Cs2SnPbSe6 (space group P1), -2% biaxial strain in the (001) plane by DFT (PBEsol) (remark: doubtful) → harmonic average of the effective mass of holes over crystal directions 1.614 m0
LiBa2O6Br (space group Fm-3m) by DFT (PBEsol) → enthalpy of formation -1.60 eV/atom
AlCr6P (space group Pm-3) by hybrid DFT (HSE06) → calculated electronic band gap 0.00 eV
InNi2Pd (space group I-4m2) by DFT (PBEsol) → enthalpy of formation -0.18 eV/atom
LiVSe2 (space group R3m), +1.5% biaxial strain in the (0001) plane, other dimensions held by M11-L (remark: doubtful: the gap is so narrow that the bands may be inverted) → harmonic average of the effective mass of holes over crystal directions 1.486 m0
C8H22N2O20 (space group P-1), under 3 GPa by HSE06+D3(BJ) (remark: doubtful) → harmonic average of the effective mass of holes over crystal directions 2.425 m0
BaGa3Pt2Sr (space group Cm) by PET-OMat-S (machine-learned potential) → softest optical mode frequency at q = 0 (negative if unstable) 50.97 cm^-1
AuCo6Cu (space group P2/m) by EAM (force field) → compression modulus 162 GPa